Relaxed structures from a DFT study of Sb substituting for Si at the coincidence interface of tetragonal MoSi2(110) with O-terminated α-quartz SiO2(0001)

They can include metastable forms and reference structures, such as a clean host or a free molecule. Learned potentials proposed many of the starting structures, and made any amorphous part.

A periodic cell (Mo47O84SbSi128), relaxed in r2SCAN with the first 48 atoms held:
260
Lattice="13.5521 0 0 6.7438 11.755 0 -0.2335 0.089 22.9267" pbc="T T T"
Si 16.516 5.208 0.252
Si 14.206 8.975 0.281
Si 16.353 10.419 0.336
Si 7.395 2.476 0.444
Si 11.933 5.32 0.374
Si 7.378 5.059 0.493
Si 9.69 6.48 0.521
Si 7.354 10.395 0.459
Si 11.919 10.469 0.474
Mo 9.691 11.632 0.635
Si 2.939 2.711 0.666
Mo 9.672 3.852 0.741
Mo 14.16 3.919 0.703
Mo 7.372 7.801 0.739
Mo 16.52 7.82 0.676
Mo 18.681 11.581 0.721
Si 5.207 1.284 0.845
Mo 5.17 3.839 0.82
Si 14.221 6.475 0.783
Mo 11.906 7.844 0.814
Mo 14.148 11.671 0.774
Si 9.551 1.259 0.918
Si 5.196 6.381 0.853
Si 9.777 9.135 0.862
Si 18.684 9.075 0.961
Si 13.561 1.619 1.105
Si 11.735 5.017 20.385
Si 16.52 6.663 20.63
Si 7.005 3.799 20.745
Si 12.997 10.16 20.708
Si 10.858 0.272 20.845
Si 2.146 1.629 20.866
O 11.549 3.495 20.899
Si 7.978 8.313 20.953
O 2.802 5.294 21.49
O 13.618 8.91 21.526
O 2.365 0.235 21.636
O 16.378 7.924 21.607
O 7.434 2.557 21.688
O 6.739 5.064 21.739
O 11.591 6.006 21.662
O 17.234 10.795 21.851
O 12.468 11.173 21.883
O 11.331 1.356 22
O 8.478 7.139 22.009
O 7.2 9.367 21.969
O 1.94 2.75 22.056
Si 11.523 3.014 22.494
Si 4.035 0.56 2.941
Mo 1.805 1.882 2.883
Si 8.581 3.203 2.91
Si 13.054 3.305 2.928
Si 6.308 4.48 2.927
Si 10.812 4.5 2.855
Si 15.316 4.527 2.897
Mo 8.561 5.826 2.937
Si 10.825 7.129 2.942
Si 15.36 7.145 2.924
Si 8.519 8.409 2.936
Si 13.066 8.452 2.916
Si 8.555 11.033 2.892
Si 13.075 11.017 2.904
Si 17.554 11.031 2.891
Si 8.539 0.549 3.007
Mo 6.295 1.89 3.007
Mo 10.841 1.869 2.984
Si 4.053 3.227 2.965
Mo 4.041 5.829 3.011
Mo 13.079 5.839 2.96
Si 6.316 7.114 2.978
Si 17.541 8.418 3.023
Mo 6.3 9.724 3.014
Mo 10.792 9.743 3.019
Mo 15.332 9.726 3.007
Si 13.078 0.469 3.067
Si 5.197 1.241 5.185
Si 0.677 1.251 5.214
Si 9.726 1.252 5.204
Si 2.902 2.542 5.188
Si 7.446 2.548 5.219
Si 11.951 2.554 5.216
Mo 14.211 3.842 5.191
Mo 5.176 3.855 5.222
Mo 9.701 3.854 5.204
Si 2.907 5.166 5.23
Si 7.451 5.161 5.192
Si 11.951 5.163 5.211
Si 9.672 6.447 5.181
Si 5.156 6.458 5.213
Si 14.188 6.461 5.185
Mo 7.428 7.763 5.235
Mo 11.945 7.761 5.218
Si 5.174 9.079 5.246
Si 9.686 9.076 5.205
Si 14.21 9.087 5.199
Si 7.416 10.359 5.246
Si 11.937 10.375 5.228
Si 16.441 10.371 5.214
Mo 9.656 11.705 5.202
Mo 14.19 11.692 5.231
Mo 18.711 11.685 5.24
Mo 16.458 7.766 5.251
Si 4.049 0.567 7.421
Mo 1.779 1.9 7.446
Mo 10.811 9.708 7.45
Si 8.583 0.601 7.464
Si 13.068 0.6 7.48
Mo 6.319 1.891 7.454
Mo 10.823 1.918 7.457
Si 4.063 3.205 7.455
Si 8.591 3.204 7.5
Si 13.075 3.188 7.536
Si 6.303 4.495 7.48
Si 10.827 4.478 7.532
Si 15.331 4.488 7.528
Mo 4.03 5.814 7.473
Mo 8.566 5.785 7.479
Mo 13.089 5.795 7.483
Si 6.299 7.11 7.496
Si 10.822 7.107 7.453
Si 15.335 7.131 7.457
Si 8.563 8.399 7.5
Si 13.069 8.421 7.489
Mo 6.287 9.702 7.499
Mo 15.324 9.743 7.488
Si 8.531 11.011 7.473
Si 13.065 11.042 7.501
Si 17.595 11.044 7.51
Si 17.621 8.451 7.554
Si 5.138 1.241 9.621
Si 2.941 2.429 9.635
Mo 5.154 3.844 9.614
Mo 9.631 11.65 9.582
Si 0.634 1.213 9.69
Si 9.812 1.275 9.725
Si 7.385 2.557 9.726
Si 7.471 5.091 9.727
Si 9.732 6.442 9.681
Si 5.145 6.453 9.738
Si 14.206 6.452 9.706
Mo 7.451 7.706 9.717
Mo 11.97 7.737 9.678
Mo 16.456 7.831 9.711
Mo 14.143 11.736 9.695
Mo 18.722 11.681 9.66
Mo 9.744 3.849 9.788
Mo 14.317 3.79 9.805
Si 12.06 5.058 9.757
Si 2.966 5.227 9.764
Si 9.736 9.054 9.787
Si 14.204 9.141 9.777
Si 7.416 10.328 9.795
Si 11.864 10.355 9.753
Si 16.425 10.471 9.754
Mo 5.166 9.118 10.179
Mo 11.972 2.493 10.811
Si 6.783 0.552 11.933
O 10.079 3.691 11.926
Si 2.098 3.886 11.889
Si 7.658 6.712 11.912
Si 16.69 8.707 11.943
Si 12.35 7.454 12.002
Sb 9.307 11.614 12.246
O 3.559 3.179 12.325
O 18.285 8.785 12.538
O 5.45 1.286 12.572
O 12.474 1.993 12.607
O 9.636 9.646 12.552
O 7.308 11.594 12.613
O 8.788 5.872 12.728
O 13.702 6.839 12.676
O 6.36 6.667 12.929
O 15.815 9.637 12.934
O 7.709 0.227 13.227
Si 9.492 4.463 13.217
O 15.362 4.828 13.186
O 11.45 7.835 13.304
Si 4.595 2.442 13.364
Si 13.364 0.951 13.507
Si 5.589 7.902 13.642
Si 14.416 5.973 13.843
Si 10.485 9.059 13.778
O 5.7 3.466 13.94
Si 15.243 10.762 13.95
O 8.346 3.632 14.061
O 10.691 4.86 14.236
O 6.733 8.829 14.309
O 0.976 1.767 14.35
O 11.483 10.194 14.409
O 12.356 0.212 14.545
O 3.709 1.829 14.561
O 13.282 5.289 14.746
O 15.395 6.958 14.675
O 4.498 7.322 14.671
O 16.48 11.399 14.731
O 9.421 8.486 14.848
Si 6.98 3.56 14.946
O 14.149 10.033 14.881
Si 2.272 1.856 15.329
Si 11.802 5.098 15.378
Si 7.922 8.69 15.415
Si 12.671 10.215 15.525
Si 17.843 11.746 15.518
Si 16.736 7.061 15.583
O 6.766 4.909 15.811
O 6.973 2.273 15.946
O 2.206 3.28 16.066
O 11.439 6.431 16.228
O 10.812 1.345 16.34
O 11.884 3.8 16.337
O 7.597 7.391 16.281
O 7.907 10.026 16.295
O 12.628 11.619 16.317
O 2.31 0.642 16.395
O 3.388 5.666 16.361
O 12.432 8.938 16.461
O 18.148 10.495 16.505
O 16.572 8.326 16.576
Si 7.266 5.964 16.922
Si 6.528 1.161 17.049
Si 2.658 4.421 17.102
Si 11.299 2.592 17.232
Si 11.938 7.606 17.22
Si 8.499 11.157 17.268
Si 17.349 9.45 17.457
O 8.628 5.382 17.56
O 14.825 4.941 17.742
O 7.875 0.694 17.846
O 5.384 1.748 18.044
O 9.999 3.135 18.027
O 6.09 6.247 17.997
O 13.227 7.088 18.039
O 12.472 2.064 18.219
O 3.716 3.826 18.162
O 10.693 8.069 18.154
O 9.7 10.554 18.181
O 7.254 11.651 18.161
O 16.232 10.297 18.282
O 4.907 8.687 18.363
Si 9.355 4.471 18.667
Si 14.159 5.993 18.768
Si 15.328 11.481 18.94
Si 4.541 2.738 19.027
Si 13.248 0.936 19.077
Si 5.561 7.363 19.053
Si 10.341 9.356 19.075
O 10.566 5.335 19.31
O 15.372 6.754 19.493
O 8.233 4.072 19.745
O 13.21 5.151 19.758
O 11.718 9.815 19.778
O 14.138 10.843 19.809
O 9.581 0.598 19.906
O 3.446 1.944 19.932
O 4.436 6.651 19.941
O 6.869 7.798 19.916
O 18.906 11.81 19.917
O 0.767 1.677 20.027
O 5.628 3.49 19.955
O 9.241 8.927 20.189

A slab (Mo47O84SbSi128, net moment 1.7 μB), relaxed in r2SCAN with the first 48 atoms held:
260
Lattice="13.5521 0 0 6.7438 11.755 0 0 0 35.76" pbc="T T F"
Si 11.735 5.017 15.068
Si 16.52 6.663 15.313
Si 7.005 3.799 15.428
Si 12.997 10.16 15.391
Si 10.858 0.272 15.528
Si 2.146 1.629 15.549
O 11.549 3.495 15.582
Si 7.978 8.313 15.636
O 16.354 5.294 16.173
O 13.618 8.91 16.209
O 2.365 0.235 16.319
O 11.591 6.006 16.345
O 16.378 7.924 16.29
O 7.434 2.557 16.372
O 6.739 5.064 16.422
O 17.234 10.795 16.534
O 12.468 11.173 16.567
O 11.331 1.356 16.683
O 1.94 2.75 16.739
O 8.478 7.139 16.692
O 7.2 9.367 16.652
Si 11.523 3.014 17.177
Si 16.282 5.297 17.862
Si 13.972 9.064 17.891
Si 16.12 10.508 17.946
Si 11.7 5.409 17.984
Si 7.162 2.565 18.054
Si 7.144 5.148 18.103
Si 9.457 6.569 18.131
Si 7.121 10.484 18.069
Si 11.685 10.558 18.084
Mo 9.457 11.721 18.245
Si 2.705 2.8 18.276
Mo 13.926 4.008 18.313
Mo 7.139 7.89 18.349
Mo 16.287 7.909 18.286
Mo 18.447 11.67 18.331
Mo 7.171 0.005 18.384
Mo 4.936 3.928 18.43
Mo 9.439 3.941 18.351
Si 13.987 6.564 18.393
Mo 11.673 7.933 18.424
Si 9.317 1.348 18.528
Si 4.974 1.372 18.454
Si 4.962 6.47 18.463
Si 9.544 9.224 18.472
Si 18.451 9.164 18.571
Si 13.327 1.708 18.715
O 4.021 2.938 6.503
O 4.988 1.682 6.692
O 5.433 7.738 6.85
O 13.778 0.622 6.864
O 8.921 5.308 6.886
O 11.012 8.505 6.966
O 15.116 11.376 7.111
O 15.072 5.353 7.187
O 7.626 11.167 7.712
Si 4.433 2.476 7.997
O 8.366 6.202 8.111
O 17.594 9.543 8.065
O 11.45 7.614 8.237
O 15.632 4.368 8.332
Si 5.093 8.263 8.332
Si 9.085 4.775 8.403
O 16.234 9.175 8.428
Si 13.545 0.545 8.461
Si 10.578 8.974 8.453
Si 15.376 10.635 8.485
Si 14.6 5.572 8.722
O 5.465 3.341 8.873
O 3.415 1.699 8.965
O 8.16 3.584 8.965
O 9.074 8.889 8.96
O 12.118 0.211 9.079
O 10.514 4.702 9.114
O 6.394 8.835 9.109
O 13.12 5.207 9.179
O 11.343 10.195 9.185
O 4.344 7.207 9.31
O 14.041 10.124 9.264
O 14.306 1.576 9.437
O 16.225 11.608 9.484
O 15.195 6.768 9.618
Si 6.766 3.546 9.797
Si 7.782 8.754 9.907
Si 11.768 5.09 10.047
Si 2.238 1.771 10.06
Si 12.687 10.22 10.106
Si 10.923 0.047 10.151
Si 16.657 7.013 10.31
O 6.631 4.96 10.569
O 7.83 7.363 10.734
O 6.849 2.327 10.848
O 2.297 3.211 10.775
O 11.477 6.482 10.826
O 7.868 10.001 10.945
O 10.852 1.419 10.998
O 12.667 11.581 10.988
O 2.451 0.579 11.141
O 11.972 3.877 11.106
O 3.409 5.647 11.137
O 12.58 8.936 11.087
O 17.998 10.539 11.129
O 16.55 8.273 11.331
Si 7.288 6.073 11.529
Si 6.499 1.087 11.808
Si 2.721 4.362 11.815
Si 12.041 7.619 11.831
Si 11.324 2.638 11.919
Si 8.5 11.105 11.929
Si 17.297 9.47 12.122
O 8.596 5.428 12.244
O 14.881 4.821 12.503
O 7.883 0.68 12.561
O 6.134 6.497 12.577
O 13.294 7.009 12.641
O 10.003 3.184 12.689
O 3.801 3.751 12.84
O 10.806 8.068 12.797
O 7.253 11.658 12.806
O 5.364 1.557 12.877
O 12.453 2.071 12.941
O 9.652 10.467 12.88
O 16.197 10.277 13.007
O 18.444 8.816 13.077
Si 9.337 4.506 13.334
Si 14.187 5.936 13.437
Si 15.329 11.478 13.646
Si 13.249 0.924 13.745
Si 4.569 2.667 13.742
Si 5.539 7.471 13.714
Si 10.366 9.304 13.742
O 10.548 5.351 14.017
O 15.357 6.734 14.196
O 8.23 4.089 14.431
O 13.206 5.15 14.447
O 11.713 9.812 14.478
O 14.146 10.862 14.539
O 12.171 0.048 14.615
O 9.581 0.607 14.608
O 4.424 6.691 14.582
O 6.829 7.838 14.638
O 14.325 1.654 14.71
O 3.458 1.943 14.67
O 5.636 3.469 14.653
O 9.278 8.84 14.868
Mo 1.566 1.972 20.506
Si 8.337 3.291 20.51
Si 12.813 3.396 20.528
Si 6.066 4.568 20.542
Si 10.571 4.593 20.458
Si 15.079 4.618 20.5
Si 10.584 7.223 20.543
Si 15.123 7.238 20.525
Si 8.279 8.502 20.546
Si 12.829 8.55 20.522
Si 8.316 11.127 20.503
Si 12.837 11.111 20.516
Si 17.315 11.125 20.497
Si 8.298 0.642 20.62
Si 3.797 0.654 20.558
Mo 6.054 1.974 20.628
Mo 10.598 1.962 20.603
Si 3.815 3.317 20.573
Mo 3.803 5.923 20.621
Mo 8.318 5.918 20.553
Mo 12.838 5.935 20.57
Si 6.076 7.207 20.586
Si 17.303 8.513 20.63
Mo 6.063 9.819 20.63
Mo 10.553 9.836 20.64
Mo 15.094 9.821 20.627
Si 12.836 0.567 20.679
Mo 2.671 0.044 22.839
Si 4.951 1.333 22.813
Si 9.479 1.342 22.814
Si 13.992 1.353 22.82
Si 2.667 2.641 22.8
Si 7.191 2.63 22.836
Si 11.708 2.646 22.833
Mo 4.93 3.941 22.841
Mo 9.454 3.943 22.809
Mo 13.969 3.943 22.796
Si 7.2 5.254 22.797
Si 11.714 5.265 22.796
Si 16.225 5.257 22.831
Si 4.916 6.549 22.819
Si 9.427 6.548 22.777
Si 13.952 6.567 22.776
Mo 11.7 7.867 22.829
Si 9.44 9.175 22.816
Si 13.967 9.184 22.809
Si 18.486 9.175 22.847
Si 11.7 10.48 22.848
Si 16.201 10.468 22.821
Mo 7.208 0.029 22.871
Mo 11.725 0.029 22.857
Mo 7.178 7.864 22.856
Mo 16.22 7.865 22.863
Si 7.177 10.46 22.859
Si 10.557 4.59 25.038
Si 3.791 0.652 25.075
Si 8.331 0.691 25.14
Si 12.835 0.685 25.081
Mo 1.562 1.988 25.066
Mo 6.057 1.977 25.106
Mo 10.601 2.009 25.099
Si 3.817 3.285 25.138
Si 8.336 3.303 25.063
Si 12.819 3.301 25.148
Si 6.037 4.568 25.08
Si 15.102 4.601 25.062
Mo 3.79 5.887 25.08
Mo 8.312 5.893 25.063
Mo 12.856 5.904 25.059
Si 6.046 7.197 25.128
Si 10.587 7.226 25.059
Si 15.098 7.239 25.056
Si 8.305 8.483 25.107
Si 12.819 8.521 25.092
Si 17.378 8.529 25.127
Mo 6.033 9.813 25.131
Mo 10.554 9.823 25.075
Mo 15.085 9.836 25.116
Si 8.292 11.116 25.114
Si 17.359 11.139 25.108
Si 12.837 11.141 25.158
Si 13.877 1.531 27.196
Si 11.653 5.262 27.194
Mo 11.707 7.85 27.231
Mo 11.774 0.079 27.301
Si 4.88 1.17 27.32
Si 7.262 2.655 27.268
Mo 9.464 4 27.259
Mo 14.003 4.003 27.264
Si 7.114 5.181 27.26
Si 16.213 5.457 27.344
Si 9.488 6.6 27.293
Mo 7.151 7.741 27.301
Mo 16.252 7.981 27.258
Si 16.245 10.674 27.314
Mo 9.333 11.716 27.291
Mo 7.216 0.076 27.352
Si 9.583 1.442 27.428
Si 2.665 2.457 27.351
Mo 4.924 3.852 27.376
Si 4.894 6.531 27.398
Si 13.951 6.603 27.357
Si 9.481 9.12 27.351
Si 13.929 9.243 27.397
Si 7.169 10.218 27.384
Si 11.612 10.406 27.377
Mo 18.393 9.16 27.762
Mo 11.756 2.791 27.982
Si 0.441 0.12 29.037
Si 6.006 2.083 29.148
Si 2.661 3.957 29.08
Si 8.334 5.803 29.145
Si 15.533 9.453 29.247
Sb 12.791 5.226 29.523

A slab (Mo47O84SbSi128, net moment 1.7 μB), relaxed in r2SCAN with the first 48 atoms held:
260
Lattice="13.5521 0 0 6.7438 11.755 0 0 0 35.76" pbc="T T F"
Si 11.735 5.017 15.068
Si 16.52 6.663 15.313
Si 7.005 3.799 15.428
Si 12.997 10.16 15.391
Si 10.858 0.272 15.528
Si 2.146 1.629 15.549
O 11.549 3.495 15.582
Si 7.978 8.313 15.636
O 16.354 5.294 16.173
O 13.618 8.91 16.209
O 2.365 0.235 16.319
O 11.591 6.006 16.345
O 16.378 7.924 16.29
O 7.434 2.557 16.372
O 6.739 5.064 16.422
O 17.234 10.795 16.534
O 12.468 11.173 16.567
O 11.331 1.356 16.683
O 1.94 2.75 16.739
O 8.478 7.139 16.692
O 7.2 9.367 16.652
Si 11.523 3.014 17.177
Si 16.282 5.297 17.862
Si 13.972 9.064 17.891
Si 16.12 10.508 17.946
Si 11.7 5.409 17.984
Si 7.162 2.565 18.054
Si 7.144 5.148 18.103
Si 9.457 6.569 18.131
Si 7.121 10.484 18.069
Si 11.685 10.558 18.084
Mo 9.457 11.721 18.245
Si 2.705 2.8 18.276
Mo 13.926 4.008 18.313
Mo 7.139 7.89 18.349
Mo 16.287 7.909 18.286
Mo 18.447 11.67 18.331
Mo 7.171 0.005 18.384
Mo 4.936 3.928 18.43
Mo 9.439 3.941 18.351
Si 13.987 6.564 18.393
Mo 11.673 7.933 18.424
Si 9.317 1.348 18.528
Si 4.974 1.372 18.454
Si 4.962 6.47 18.463
Si 9.544 9.224 18.472
Si 18.451 9.164 18.571
Si 13.327 1.708 18.715
O 4.018 2.937 6.503
O 4.985 1.682 6.691
O 5.431 7.739 6.85
O 13.78 0.618 6.864
O 8.919 5.309 6.884
O 11.011 8.506 6.965
O 15.115 11.375 7.111
O 15.074 5.35 7.188
O 7.628 11.165 7.715
Si 4.433 2.477 7.997
O 8.365 6.203 8.109
O 17.595 9.544 8.066
O 11.45 7.615 8.235
O 15.632 4.366 8.335
Si 5.094 8.264 8.332
Si 9.086 4.777 8.402
O 16.235 9.176 8.429
Si 13.546 0.544 8.462
Si 10.578 8.976 8.452
Si 15.376 10.636 8.485
Si 14.601 5.572 8.723
O 5.467 3.341 8.87
O 3.417 1.701 8.967
O 8.161 3.586 8.965
O 9.075 8.89 8.96
O 12.12 0.211 9.08
O 10.515 4.705 9.11
O 6.396 8.836 9.109
O 13.12 5.21 9.18
O 11.344 10.197 9.183
O 4.346 7.209 9.312
O 14.042 10.125 9.266
O 14.307 1.578 9.436
O 16.226 11.61 9.482
O 15.197 6.769 9.617
Si 6.767 3.546 9.796
Si 7.783 8.753 9.908
Si 11.768 5.091 10.046
Si 2.239 1.771 10.06
Si 12.686 10.22 10.106
Si 10.924 0.046 10.151
Si 16.658 7.013 10.31
O 6.63 4.957 10.572
O 7.83 7.36 10.731
O 6.85 2.323 10.844
O 2.296 3.209 10.778
O 11.476 6.481 10.828
O 7.869 9.997 10.948
O 10.852 1.417 10.999
O 12.665 11.58 10.99
O 2.45 0.577 11.14
O 11.971 3.876 11.103
O 3.409 5.646 11.135
O 12.578 8.935 11.085
O 17.998 10.537 11.128
O 16.549 8.271 11.333
Si 7.287 6.072 11.529
Si 6.498 1.087 11.808
Si 2.719 4.363 11.816
Si 12.039 7.619 11.831
Si 11.324 2.637 11.918
Si 8.5 11.105 11.93
Si 17.296 9.47 12.123
O 8.595 5.428 12.245
O 14.879 4.825 12.499
O 7.881 0.681 12.563
O 6.134 6.499 12.576
O 13.291 7.013 12.644
O 10.003 3.185 12.689
O 3.797 3.755 12.845
O 10.803 8.069 12.796
O 7.252 11.658 12.805
O 5.362 1.561 12.873
O 12.453 2.073 12.94
O 9.652 10.469 12.882
O 16.197 10.279 13.005
O 18.444 8.818 13.079
Si 9.337 4.507 13.334
Si 14.186 5.938 13.437
Si 15.329 11.479 13.646
Si 13.248 0.925 13.744
Si 4.568 2.669 13.743
Si 5.539 7.471 13.714
Si 10.365 9.305 13.743
O 10.549 5.351 14.017
O 15.357 6.734 14.197
O 8.23 4.088 14.431
O 13.206 5.149 14.447
O 11.714 9.811 14.478
O 14.146 10.862 14.54
O 12.171 0.049 14.615
O 9.581 0.607 14.608
O 4.424 6.691 14.581
O 6.829 7.838 14.638
O 14.325 1.654 14.709
O 3.458 1.942 14.671
O 5.636 3.469 14.653
O 9.278 8.84 14.869
Mo 1.567 1.972 20.509
Si 8.337 3.292 20.509
Si 12.816 3.395 20.533
Si 6.065 4.569 20.543
Si 10.571 4.593 20.457
Si 15.079 4.616 20.505
Si 10.585 7.222 20.544
Si 15.123 7.236 20.526
Si 8.279 8.502 20.546
Si 12.828 8.547 20.52
Si 8.317 11.128 20.503
Si 12.836 11.111 20.512
Si 17.318 11.126 20.503
Si 8.297 0.642 20.615
Si 3.796 0.655 20.555
Mo 6.054 1.977 20.625
Mo 10.6 1.964 20.597
Si 3.813 3.316 20.579
Mo 3.802 5.921 20.623
Mo 8.318 5.919 20.551
Mo 12.839 5.933 20.568
Si 6.075 7.207 20.588
Si 17.304 8.512 20.627
Mo 6.064 9.819 20.628
Mo 10.552 9.837 20.636
Mo 15.094 9.821 20.621
Si 12.838 0.567 20.681
Mo 2.674 0.041 22.836
Si 4.949 1.336 22.807
Si 9.481 1.343 22.792
Si 13.992 1.349 22.829
Si 2.663 2.637 22.828
Si 7.189 2.634 22.832
Si 11.71 2.644 22.84
Mo 4.93 3.94 22.844
Mo 9.454 3.944 22.81
Mo 13.967 3.939 22.807
Si 7.198 5.258 22.799
Si 11.71 5.263 22.787
Si 16.223 5.251 22.841
Si 4.915 6.549 22.825
Si 9.425 6.55 22.779
Si 13.949 6.561 22.773
Mo 11.701 7.865 22.827
Si 9.439 9.174 22.813
Si 13.966 9.181 22.797
Si 18.489 9.176 22.846
Si 11.704 10.479 22.838
Si 16.203 10.468 22.819
Mo 7.208 0.033 22.859
Mo 11.722 0.034 22.855
Mo 7.179 7.862 22.853
Mo 16.222 7.863 22.856
Si 7.175 10.463 22.864
Si 10.554 4.608 25.038
Si 15.104 7.222 25.023
Si 3.789 0.649 25.069
Si 8.329 0.693 25.115
Si 12.863 0.704 25.122
Mo 1.552 1.991 25.085
Mo 6.059 1.982 25.102
Mo 10.602 2.023 25.116
Si 8.328 3.312 25.058
Si 12.85 3.307 25.147
Si 6.038 4.575 25.084
Si 15.084 4.585 25.122
Mo 3.79 5.885 25.087
Mo 8.308 5.909 25.068
Mo 12.844 5.915 25.061
Si 6.046 7.22 25.139
Si 10.591 7.228 25.065
Si 8.306 8.499 25.113
Si 12.825 8.523 25.094
Si 17.382 8.542 25.13
Mo 6.046 9.821 25.103
Mo 10.571 9.809 25.059
Mo 15.085 9.834 25.085
Si 8.294 11.118 25.099
Si 12.834 11.14 25.132
Si 17.362 11.132 25.098
Si 3.808 3.284 25.154
Si 11.63 5.246 27.206
Si 14.008 6.652 27.243
Mo 16.237 7.928 27.236
Mo 9.394 11.702 27.223
Mo 7.208 0.078 27.316
Mo 11.717 0.074 27.317
Si 4.884 1.183 27.318
Si 7.241 2.671 27.277
Mo 9.441 4.005 27.26
Si 7.12 5.202 27.279
Si 9.485 6.625 27.291
Mo 7.174 7.81 27.33
Mo 11.745 7.814 27.285
Si 9.488 9.155 27.332
Si 16.204 10.618 27.279
Si 2.642 2.422 27.389
Mo 4.927 3.874 27.379
Mo 13.946 4.024 27.359
Si 16.247 5.436 27.365
Si 4.902 6.551 27.386
Si 13.996 9.254 27.388
Si 7.13 10.419 27.375
Si 11.644 10.397 27.354
Si 14.003 1.31 27.459
Si 9.482 1.427 27.463
Mo 11.745 2.653 27.549
Mo 18.466 9.164 27.843
Si 2.694 3.946 29.098
Si 12.809 5.849 29.133
Si 6.025 2.031 29.156
Si 8.316 5.878 29.162
Si 15.954 9.258 29.317
Sb 18.009 10.768 29.949
